Calculated properties

Crystal & Space group & Method & Remark & Result & experiment \\
\hline
hexagonal Zr$_{3}$GeN$_{2}$ & P6$_{3}$/mmc & r2SCAN & - & width of the hyperbolic region 0.00 eV; average interband contribution to Im(ε) in the 800–2500 nm range 45 & - \\
monoclinic Ba$_{3}$Mg$_{2}$Sb$_{4}$ & C2/m & r²SCAN+rVV10 & metallic, and in good metals electrons carry most of the heat & ratio of bulk to shear moduli (K/G) 1.66; longitudinal wave speed c$_{L}$ 3.62 km/s; transverse acoustic velocity 2.09 km/s; average sound velocity 2.32 km/s; Debye characteristic temperature 211 K; minimum lattice thermal conductivity 0.41 W/m·K & - \\
orthorhombic Ba$_{6}$Ti$_{5}$OS$_{15}$ & C222$_{1}$ & r2SCAN & - & E above hull 0.0 meV/atom; E$_{coh}$ per atom 5.17 eV/atom; density ρ 4.08 g/cc & - \\
CrVO4-type InPO4 & Cmcm & r2SCAN & - & E above hull 53 meV/atom; E$_{coh}$ per atom 5.06 eV/atom; density ρ 4.75 g/cc & density = 4.91 g/cm³ (orthorhombic, calculated from lattice parameters) \\
tetragonal Ti$_{4}$Nb$_{4}$Zn & I4/mmm & r2SCAN & - & absolute value of the nuclear quadrupole coupling constant of niobium 23.0 MHz; highest Nb NQR frequency 3.64 MHz; principal component of the electric field gradient at the zinc site 1.73 ×10²¹ V/m²; electric field gradient asymmetry η at the zinc nucleus 0.00; absolute value of the nuclear quadrupole coupling constant of zinc 5.09 MHz; highest Zn NQR frequency 1.53 MHz & - \\
SrNiCuSi & R3m & r2SCAN & - & elastic constant C$_{11}$ 191 GPa; elastic constant C$_{12}$ 64.0 GPa; elastic constant C$_{13}$ 25.9 GPa; elastic constant C$_{33}$ 125 GPa; elastic constant C$_{44}$ 16.1 GPa; elastic constant C$_{14}$ 0.0 GPa & - \\
marcasite-type ruthenium diarsenide & - & r2SCAN & - & pressure coefficient of the band gap dE_g/dP 0.0 meV/GPa; theoretical change in band gap per unit volumetric strain -0.01 eV; theoretical hydrostatic deformation potential of the lowest direct gap (dE/d ln V) -1.32 eV; bulk modulus B 161 GPa & - \\
orthorhombic Y$_{2}$B$_{3}$C & Pmm2 & r2SCAN & - & mean Bader basin volume V$_{Bader}$ of Y 13.3 Å3; mean Bader basin volume V$_{Bader}$ of B 9.5 Å3; mean Bader basin volume V$_{Bader}$ of C 13.1 Å3 & - \\
trigonal CaAlSi$_{2}$ & P$\bar{3}$m1 & r2SCAN & metallic, and in good metals electrons carry most of the heat & ratio of bulk to shear moduli (K/G) 1.59; longitudinal wave speed c$_{L}$ 6.93 km/s; transverse acoustic velocity 4.05 km/s; average sound velocity 4.49 km/s; Debye characteristic temperature 484 K; minimum lattice thermal conductivity 1.1 W/m·K & - \\
MgCu2Zn2 & R-3m & r2SCAN & - & reflectivity at 450 nm 61 %; reflectivity at 550 nm 59 %; reflectivity at 633 nm 53 %; reflectivity at 650 nm 53 % & - \\
rhombohedral Y$_{2}$NiRh$_{3}$ & R$\bar{3}$m & r2SCAN & - & principal component of the electric field gradient at the rhodium site -7.26 ×10²¹ V/m²; electric field gradient asymmetry η at the rhodium nucleus 0.54 & - \\
BaZnOS & Cmcm & r2SCAN & - & absolute value of the nuclear quadrupole coupling constant of zinc 1.94 MHz; highest Zn NQR frequency 0.573 MHz; principal component of the electric field gradient at the oxygen site 7.17 ×10²¹ V/m²; electric field gradient asymmetry η at the oxygen nucleus 0.02; absolute value of the nuclear quadrupole coupling constant of oxygen 4.44 MHz; highest O NQR frequency 1.33 MHz & - \\
hexagonal Ti$_{3}$Rh$_{2}$Ga$_{3}$ & P$\bar{6}$2m & r2SCAN & - & width of the hyperbolic region 0.00 eV; average interband contribution to Im(ε) in the 800–2500 nm range 55 & - \\
monoclinic Ca$_{3}$La$_{2}$Au$_{4}$ & P2$_{1}$/c & r2SCAN & - & principal component of the electric field gradient at the lanthanum site -1.91 ×10²¹ V/m²; electric field gradient asymmetry η at the lanthanum nucleus 0.49; absolute value of the nuclear quadrupole coupling constant of lanthanum 9.54 MHz; highest La NQR frequency 1.99 MHz & - \\
cubic YZnF$_{6}$ & Fm$\bar{3}$m & r2SCAN & - & occupation n_4d per Y atom 0.9; DOS-weighted average of E − E$_{F}$ over occupied Y 4d states -2.06 eV; occupation n_3d per Zn atom 9.6; DOS-weighted average of E − E$_{F}$ over occupied Zn 3d states -4.34 eV; occupation n_2p per F atom 5.6; DOS-weighted average of E − E$_{F}$ over occupied F 2p states -1.59 eV & - \\
monoclinic Ba$_{4}$EuPd$_{3}$O$_{12}$ & C2/m & r2SCAN & - & occupation n_4d per Pd atom 7.8; DOS-weighted average of E − E$_{F}$ over occupied Pd 4d states -3.95 eV; occupation n_2p per O atom 5.0; DOS-weighted average of E − E$_{F}$ over occupied O 2p states -2.41 eV & - \\
Ba2GaMoO6 & I4/mmm & r²SCAN+U & - & elastic constant C$_{11}$ 310 GPa; elastic constant C$_{12}$ 81.2 GPa; elastic constant C$_{13}$ 115 GPa; elastic constant C$_{33}$ 233 GPa; elastic constant C$_{44}$ 97.7 GPa; elastic constant C$_{66}$ 63.3 GPa & - \\
orthorhombic La$_{2}$Mg$_{3}$Ag$_{4}$ & Cmce & r2SCAN & - & width of the hyperbolic region 0.00 eV; average interband contribution to Im(ε) in the 800–2500 nm range 51 & - \\
V9Te8 & P1 & r2SCAN & - & Néel temperature 512 K; mean-field ordering temperature 1510 K; spin-wave velocity v$_{sw}$ (maximum) 50 km/s; lowest spin-wave speed c$_{min}$ 33 km/s & - \\
C12H9N3O2S & P-1 & r²SCAN+rVV10 & - & E$_{f}$ -0.07 eV/atom & - \\
tetragonal Y$_{4}$Ru$_{3}$Pd & P4/mmm & r2SCAN & - & resistivity–mean free path product along the worst axis 13.9 ×10⁻¹⁶ Ω m² & - \\
Cu2ZnSnS4 & I-4 & r2SCAN & - & electron mass m* in the basal (ab) plane 0.14 m_0; electron effective mass m$_{e}$* along the c direction 0.14 m_0 & - \\
cubic Cr$_{2}$Ir & Fd$\bar{3}$m & r2SCAN & - & mean Bader basin volume V$_{Bader}$ of Cr 9.3 Å3; mean Bader basin volume V$_{Bader}$ of Ir 17.8 Å3 & - \\
trigonal Hf$_{2}$Rh$_{3}$Sn & P$\bar{3}$m1 & r2SCAN & - & imaginary part of the dielectric constant due to interband transitions at 3 eV 13; imaginary part of the dielectric constant due to interband transitions at 5 eV 17 & - \\